{"formula": "freestanding (011)-oriented Hf0.5Zr0.5O2 thin film 8 cation layers thick, cut from the ferroelectric orthorhombic Pca2_1 phase", "case": "polar axis c, Hf and Zr in alternate planes, at -1.5% biaxial strain, bare, faces named by its polarization as cut", "xc": "r²SCAN+rVV10", "remark": "not checked against measurements; the film left that phase as it relaxed, and what it became depends on the search", "effective coordination number (ECoN) of cation layer 7 from the positive polar face": 6.6, "effective coordination number (ECoN) of cation layer 8 from the positive polar face": 5.7}